r2SCAN run on P_Al substitutional defect at the coincidence-site interface of RuAl(110) and TiN(111) with Ti termination of TiN, substituting on the most open Al site, one solute atom per 1.64 nm², matched at 13:21 surface cells, rotated by 11.3°, TiN strained by 1.7% and -1.2% (remark: not checked against measurements; an idealized interface, with no sites tried inside the TiN) finished: segregation energy from a substitutional site in bulk RuAl (negative if bound) = -0.05 eV
rev-vdW-DF2 run on Ta-substituted tetragonal WSi₂(112) (Si-terminated, one Si → Ta, site depth 4.4 Å) (remark: this method missed its lab check on pure metals) finished: substitution energy (Ta taken from solid Ta, Si returned to solid Si) = 1.52 eV
HSE06 (relaxed in HSE06) run on F_O in low-density a-InGaZnO₄ (4.75 g/cm³), at an O site originally bonded to Zn at 1.95 Å, Zn at 2.00 Å, Zn at 2.05 Å, In at 2.06 Å (remark: a learned potential made the glass; not checked against measurements; one site in one model) finished: transition level below conduction band (+1/-1) = -0.85 eV
rev-vdW-DF2 run on CH₂NH₂/Ru(0001) (remark: this method missed its lab check) finished: formation energy (against CH4(g), NH3(g) and H2(g)) = 0.06 eV
PBEsol run on polar orthorhombic HfO₂ (space group 29) with cation-site Sr at 6.25% and compensating O vacancies on 3.12% of the O sublattice, (111) film at -2% biaxial strain, one quasi-random Hf30Sr2O62 cell, single domain, axis 1 the long one and 3 along the polarization as counted from fluorite (remark: not checked against measurements) finished: piezoelectric constant d33,f of a clamped film (along its normal) = -5.72 pm/V
CCSD(T)-corrected RPA+rSE//r2SCAN+rVV10 run on NH₃ on α-cristobalite SiO₂ (101) with 4.9 F per square nanometre, coverage 0.61 per nm², intact (remark: not checked against measurements) finished: adsorption energy (negative if bound) = -0.28 eV
HSE06 ΔSCF run on Al2O3 on Al0.25Ga0.75N(0001), Al atom (bonded to 5 O at 1.83 to 1.97 Å; 1.7 Å into the amorphous Al2O3 from the interface at the Ga face (0001) of Al0.25Ga0.75N) in a stack (remark: atoms' shifts narrowly missed their lab check; one small model of the interface; the glass has partly ordered; the frozen core made Al's shifts 12% off in test molecules; includes this model's interface dipole) finished: core-level Al 2p binding-energy shift (relative to the mean line inside the Al0.25Ga0.75N) = 1.56 eV
DD-r2SCAN run on hafnon (HfSiO₄), Zn dopant on a Hf site, in its lowest form at each charge (remark: not checked against measurements) finished: relaxation volume (charge -2, Fermi level at the valence band top) = 2.1 Å³, relaxation volume (charge -2, Fermi level at the conduction band bottom) = -5.6 Å³, slope of the formation energy with tensile biaxial strain in the (001) plane (charge -2, Fermi level at the valence band top) = 28 meV/%, slope of the formation energy with tensile strain under uniaxial stress along [100] (charge -2, Fermi level at the valence band top) = 13 meV/%
rev-vdW-DF2 run on C₂H₆/Ni(111) finished: longest C-H bond length within the adsorbate = 1.11 Å, C-C bond length within the adsorbate = 1.52 Å
r2SCAN run on O vacancy close to the Ge(001)/GeO₂ interface, 0.8 Å into the Ge from interface 2, at a site bonded to 2 Ge (remark: one site in one model; shallow levels aren't counted) finished: stable charge across the gap of Ge = 0.00 e
r2SCAN run on NiSi [No. 62], Mg diffusion by exchange with a vacancy, on Si's site, paired with a vacancy of Si, axes b < a < c finished: Bader charge of Mg (in the lowest state) = 1.60 e, magnetic moment of Mg (in the lowest state) = 0.0 μB, relaxation volume (in the lowest state) = -2.6 Å³, shortest Mg-Ni distance (in the lowest state) = 2.44 Å, shortest Mg-Si distance (in the lowest state) = 2.70 Å
RPBE//rev-vdW-DF2 run on CH3C(N)NC(CH2)CH2O adsorbed on Cu(111) (remark: the same calculation in rev-vdW-DF2 missed its lab check) finished: formation energy (against CH4(g), H2O(g), NH3(g) and H2(g)) = 9.63 eV
rev-vdW-DF2 run on the reaction SiCl2I* → SiClI* + Cl* on Si-terminated TiSi(210) (axes b < c < a) (remark: this method missed its lab check) finished: activation barrier from the adsorbed reactant = 0.15 eV
DD-r2SCAN run on Si, substitutional Sc, net spin 0 μB at charge +1 and 1 μB at charge 0, in a metastable form at charge +1 (remark: one charge would lose its carrier to a band) finished: transition level above valence band (+1/0) = -0.04 eV, transition level below conduction band (+1/0) = 1.19 eV
RPBE//rev-vdW-DF2 run on reaction Mo((CH3)3CN)* → Mo(CH3C(CH2)(CH3)N)* + H* on Si-terminated Mo3Si(110) (remark: the barrier may be too low, as DFT didn't follow the whole path) finished: activation barrier from the adsorbed reactant = 0.85 eV
rev-vdW-DF2 run on clean AlN(10-10), band of the Al-N stretch of NH bonded to Al and N (mixed with the skeletal bend at NH2 bonded to Al and N; one mode per cell) at the reacting site after the step N2H4(g) → N2H3* + H* (at two bonded surface atoms (bare Al and bare N)), 1.2 nm² cell (remark: not checked against measurements; the product may have lower forms) finished: infrared intensity (per cell, field normal to the surface) = 4.1 km/mol
rev-vdW-DF2//r2SCAN+rVV10 run on clean W(110) surface, reaction [C4H7O]* + Mo(PhEt)2 → [C4H7O]Mo(PhEt)* + PhEt (Mo(PhEt)2 = bis(ethylbenzene)molybdenum) at a full inhibitor layer of butanal (bound by butanal → C4H7O* + ½ H2; 4.0 per nm²), 1.48 nm² cell (remark: not checked against measurements; the separated products may be too high) finished: reaction energy (from the separated reactants to the separated products) = 1.55 eV
rev-vdW-DF2 run on cyclo[C(CH₂CH₃)(SiI)CHCHCHCH]* → cyclo[C(CH₂CH₃)(Si)CHCHCHCH]* + I* on Ni-terminated δ-Ni₂Si(100) (axes b < a < c) finished: Si-I distance in the transition state (breaking bond) = 2.82 Å, magnitude of the transition state's imaginary frequency (rigid slab) = 25 cm-1, net Bader charge on the adsorbate in the transition state = 0.02 e, zero-point correction to the forward barrier = 0.02 eV
RPBE//rev-vdW-DF2 run on NH₂ on the (110) surface of molybdenum precovered with 10.7 oxygen atoms per nm², 1.12 nm² cell (remark: the same calculation in rev-vdW-DF2 missed its lab check on clean surfaces; the layer has a lower arrangement that the search missed) finished: formation energy (against NH3(g) and H2(g)) = -0.57 eV, change in adsorption energy from the clean surface (positive if weaker) = 0.17 eV
HSE06 run on doubly H-occupied O vacancy in amorphous indium zinc oxide (In/Zn = 1/5) (remark: a learned potential made the glass; not checked against measurements; in r2SCAN it would probably ionise first at some sites) finished: standard deviation over sites of the lowest single-hop barrier (charge 0, H moves among the metals) = 0.22 eV
HSE06 on r2SCAN geometries run on amorphous In-Ga-Zn oxide (In:Ga:Zn = 3:1:2), O atom (bonded to 1 In and 2 Ga; 3.69 Å from the defect) at an O vacancy holding two H (charge +2; as one H on metal and a hydroxyl; the missing O was bonded to 1 In, 1 Ga and 2 Zn; nearest metals Zn at 1.7 Å, Ga at 2.0 Å, Zn at 2.1 Å, In at 3.0 Å and Ga at 3.4 Å) (remark: such values missed their lab check; a learned potential made the glass; includes a lasting rearrangement of the glass) finished: quadrupole coupling C_Q of ¹⁷O = 5.34 MHz
transition-state theory on r2SCAN+rVV10 run on phosphosilicate glass (PSG) with P:Si = 1:8 (Si₃₂P₄O₇₄ model), reaction Si-O + HBr → Si-Br + H-O of one molecule with one Si-O bond, at one 1.63 Å bond picked for a low transition state, with the attacked Si bonded to 4 O, and the leaving O to 2 Si at an angle of 126° to the bond (remark: not checked against measurements; the glass is a bond-switching model; rough, as the saddle's unstable mode wasn't resolved; the attacked bond doesn't fully break; no tunnelling or back reaction) finished: log10 of the prefactor in s⁻¹ (including the zero-point term, 25 °C) = 11.8, log10 of the rate constant in s⁻¹ (once the molecule is beside the bond, 400 °C) = 3.9, log10 of the rate per bond in s⁻¹ (in equilibrium with the gas at 1 bar, 400 °C) = -0.9, log10 of the prefactor in s⁻¹ (including the zero-point term, 400 °C) = 12.0, log10 of the rate constant in s⁻¹ (once the molecule is beside the bond, 900 °C) = 7.4, log10 of the rate per bond in s⁻¹ (in equilibrium with the gas at 1 bar, 900 °C) = 1.7
transition-state theory on optB88-vdW//r2SCAN+rVV10 run on clean Pt(111) surface, reaction HfCp2Cl2 → C10H9Cl2Hf* + H* (by C-H scission; HfCp2Cl2 = dichlorobis(cyclopentadienyl)hafnium), 1.07 nm² cell, gas at 10 Pa (remark: r2SCAN+rVV10 missed its lab check on sticking probabilities; a lower path may exist; a lower, reacted state exists; its electronic state is in doubt; with estimated vibrations) finished: Arrhenius activation energy of the reaction from the adsorbed state (250 °C) = 0.47 eV, log10 of the rate constant of the reaction from the adsorbed state in s⁻¹ (250 °C) = 7.8, log10 of the reverse rate constant in s⁻¹ (250 °C) = 6.4, log10 of the reaction probability per collision (250 °C) = 0.0
r2SCAN run on an O vacancy holding one H in amorphous In-Ga-Zn oxide (In:Ga:Zn = 2:1:1), charge -1, with H bonded to Ga at 1.55 Å, and 2.52 Å from the nearest O (remark: a learned potential made the glass; this method's wavenumbers just missed their lab check) finished: highest harmonic wavenumber of H = 1913 cm-1, Bader charge of H = -0.39 e